Computed values

Compound  Symmetry  Method  Theoretical direct band gap [eV]
Pb4S2SeTe  Pm  PBE0@PBE  1.278